DFT results

- an As vacancy with added O near the interface of Al2O3 on Ga-terminated GaAs(001), 1.7 Å into the GaAs from interface 1, the upper cation-terminated (001) face of GaAs against Al2O3: r2SCAN meta-GGA (remark: one site in one model; a metastable level in HSE06; the same calculation in HSE06 missed its lab check) (+1/0) charge transition level above the VBM of GaAs 0.66 eV, (0/-1) charge transition level above the VBM of GaAs 0.76 eV
- a Ga vacancy near the interface of HfO2 on GaAs(110), 7.1 Å into the GaAs from interface 2, the lower (110) face of GaAs against HfO2, at a site bonded to 4 As: TASK (remark: one site in one model; one charge is only metastable; the defect moves or rebonds away from this site; the same calculation in HSE06 missed its lab check) (+3/+1) charge transition level above the VBM of GaAs -0.20 eV, (+2/+1) charge transition level above the VBM of GaAs -0.58 eV, (0/-1) charge transition level above the VBM of GaAs -0.32 eV
- interstitial H near the interface of pseudomorphic Al0.25Ga0.75As on GaAs(001), 5.6 Å into the Al0.25Ga0.75As from interface 1, bonded to 1 As + 1 Ga at charge +1, bonded to 1 Al at charge -1: TASK (remark: one site in one model; its depth differs with its charge; the same calculation in HSE06 missed its lab check) (+1/-1) charge transition level above the VBM of GaAs 0.61 eV